Calculated properties

PBEsol with the coupling to phonons predicts that Y2H5 (yttrium hydride) (space group P4/mmm) has a Sommerfeld constant γ of 2.99 mJ/(mol K²).